First-principles data

Compound; System; Theory; Remark; Result
a free-standing (-101) film of 8 cation layers cut from monoclinic (P21/c) HfO2; bare; HSE06 on r2SCAN+rVV10 geometries; "not checked against measurements; the k-mesh can miss a band edge"; "ionisation energy (mean of both faces) 7.61 eV; electron affinity (mean of both faces) 2.00 eV; calculated band gap (counting any surface states) 5.61 eV"
Si dangling bond (backed by two Si and one O) near the interface of SiO2 on Si(001) (model 3); 0.7 Å into the Si from interface 2, total charge 0, reaction: Si-H → H in one of that atom's back bonds; RPBE + transition-state theory with a kT/h prefactor; "one path at one site in one model; the same calculation in HSE06 missed its lab check"; "log10 of the zero-point-corrected forward rate per second (at 125 °C) -8.7; log10 of the zero-point-corrected forward rate per second (at 400 °C) 0.4"